free-standing (111) slab of monoclinic (P21/c) HfO₂ with 5 cation layers, surface peroxide formed by adding 4 O to each face of the 49 Å² cell | r²SCAN+rVV10 (remark: not checked against measurements) | surface stress along the cell's 7.26 Å edge (positive if tensile) 0.32 N/m | surface stress perpendicular to the cell's 7.26 Å edge (positive if tensile) 0.11 N/m | magnitude of the shear surface stress along the cell's 7.26 Å edge 1.14 N/m